formula & space group & system & method & remark & result \\
\hline
weberite-type TaLa$_3$O$_7$ & - & - & r2SCAN+rVV10 & - & net magnetic moment μ 0.0 μB per atom \\
La3BiS6 & P21/m & - & r2SCAN for the defects, against the other code's G0W0 band edges & - & p-type Fermi-level pinning energy relative to the G₀W₀ valence band maximum 0.97 eV; n-type doping limit below the G0W0 CBM 0.10 eV \\
BaSr2O3 & P-3m1 & N on O's site & r2SCAN, against HSE06's band edges & - & donor energy level below the bottom of the conduction band 2.85 eV; acceptor level above the VBM 2.49 eV; distance of the deepest charge transition level from the closer band edge 1.66 eV \\
YTaGeH & P4/nmm & - & r2SCAN+rVV10 & - & mass density 8.95 g/cm³; energy of cohesion 5.53 eV/atom; electronic DOS g(E$_F$) 0.174 per eV per atom \\
rhombohedral Cr$_3$AlMg$_2$S$_8$ & #166 & (01$\bar{1}$2) surface plane & RPBE & - & C adsorption energy (RPBE) 4.30 eV \\
trigonal Cd$_2$MgO$_3$ & #164 & - & HSE06 & or more & smallest HSE06 direct gap between the first and second conduction bands near the band edge 3 eV \\
triclinic Zn$_{15}$SrGe$_{16}$As$_8$P$_{24}$ & #1 & spin-unpolarized & r2SCANh & - & average volume per atom 21 Å^3/atom \\
tetragonal Sn$_2$Ag$_6$Ba & #123 & (001) surface plane & r2SCAN+rVV10 & - & specific surface energy 0.9 J m⁻² \\